## MgCd5S2Se4 (R3), As substituting for Se (next to 3 Cd and 1 Mg), 1 in 8
LDA results
remark: doubtful: it includes the strain energy of another functional's geometry
substitutional energy: 2.4 eV

## TiMoAl4 (Imma), (001) surface, 12.1 Å film
LDA results
mean density of states in a window of roughly ±0.2 eV centred on EF: 0.645 states/eV per atom
maximum atom-resolved spin moment: 0.000 μ_B